Calculated properties

* Ga3 Mg1 Pt4 Sr2 (space group P-4m2), neutral antisite platinum on the magnesium sublattice (PtMg), vs. pure elements, 40 atoms/cell: HSE06 (remark: doubtful: it includes the strain energy of another functional's geometry) formation energy 0.53 eV
* BaMgGe (space group Pnma): r²SCAN bulk modulus 31 GPa
* BeCN2 (space group I-42d): r2SCAN+rVV10 calculated widest gap near the Fermi level 4.827 eV, calculated gap between filled and empty levels 4.827 eV
* Ge2 Nd1 Ru2 (space group I4/mmm): GGA-PBEsol formation energy -0.66 eV per atom
* Cu2 Rh1 Se4 (space group P2/m), (001)-oriented surface, 5.7 Å thick: HSE06 work function 5.54 eV
* Ca1 Co1 Ir1 Si2 (space group I-4m2), neutral antisite calcium on the iridium sublattice (CaIr), calculated in a cell of 25 atoms: TM density of states within about 0.4 eV of the Fermi level 0.527 states/eV per atom
* Br6 Cs1 Li1 Te1 (space group P312): mBEEF formation energy -1.18 eV per atom
* ZrTa2 (space group P63/mmc), (10-10) surface, 4.8 Å film: GGA-PBEsol work function 3.85 eV
* Hf1 O6 Ta1 V1 (space group P42nm), (100)-oriented surface, 4.7 Å thick: HSE06 mean distance to the nearest neighbour 1.884 Å, distance between the film's outermost nuclei 4.344 Å, shortest distance between two atoms 1.833 Å
* Al5 Co2 Ir1 Ni2 (space group P4mm), (110)-oriented surface, 4.1 Å thick: HSE06 work function 4.73 eV
* Co1 Mn3 (space group P4/mmm), (110)-oriented surface, 3.9 Å thick: GGA-PBEsol (remark: doubtful) mean distance to the nearest neighbour 2.391 Å, distance between the film's outermost nuclei 2.103 Å, shortest distance between two atoms 2.373 Å
* S1 Sn1 (space group P4/m), tellurium substitutional on sulfur (TeS) (site 1 of 2), 1 out of 16: rev-vdW-DF2 (remark: doubtful: it includes the strain energy of another functional's geometry) substitution energy 0.71 eV
* Ba1 F6 Mo1 (space group R-3): PBEsol+DMFT largest lasting moment of a d shell in the paramagnet 1.866 μB, largest instantaneous moment of a d shell 2.094 μB
* Se2 Ta1 (space group Cmce): rVV10 formation energy -0.73 eV per atom
* Al3 Cu1 Nb2 (space group P63/mmc), palladium substitutional on copper (PdCu), x_Pd = 25%: r²SCAN density of states within about 0.4 eV of the Fermi level 0.345 states/eV per atom
* Ga2Al4As5Sb (space group R3), B substituting for Ga (next to 4 As), 1 in 8: r²SCAN lattice constant a 6.985 Å, lattice constant c 19.93 Å, mean distance from the doped site to its 4 nearest neighbours 2.183 Å, change in volume per atom -1.889 %
* Ca1 F2 (space group Fm-3m), oxygen substitutional on fluorine (OF), x_O = 6.25%: sX-LDA (remark: doubtful) calculated widest gap near the Fermi level 4.062 eV [experiment: undoped Ca1 F2 (Fm-3m): band gap 12.5 eV]
* Al1 Co3 (space group P-6m2), (11-20)-oriented surface, 6.4 Å thick: GGA-PBEsol net magnetic moment 1.11 μB per atom
* Cd2 Hg1 S2 Te1 (space group Imm2), neutral cadmium monovacancy (VCd), vs. pure elements, 30 atoms/cell: mBEEF (remark: doubtful: it includes the strain energy of another functional's geometry) formation energy 3.18 eV
* Cd1 O1, film with its surfaces parallel to the (10-10) planes, ≈13-Å-thick layer: optB86b-vdW electron affinity 5.57 eV
* S2 Si1, film with its surfaces parallel to the (010) planes, ~12 Å thick, outermost S replaced by Te: HISS calculated band gap 2.88 eV
* RbKAu2S2 (space group Amm2), P substituting for S (6-fold site), 1 in 8: SOGGA (remark: doubtful: it relaxed to a cell whose proportions differ from the given one's by over 8%) calculated widest gap near the Fermi level 1.228 eV, calculated gap between filled and empty levels 0.146 eV
* La2PbI2 (space group P-3m1), sheet, 1 layer: HISS+SOC calculated band gap 0.31 eV
* I6 Mn1 Sb1 Tl1 (space group P312), neutral lithium in an interstitial position (Li_{i}), calculated in a cell of 27 atoms: SCAN0 calculated widest gap near the Fermi level 2.502 eV, net spin moment of the cell 16 μB, largest spin moment on one atom 4.586 μB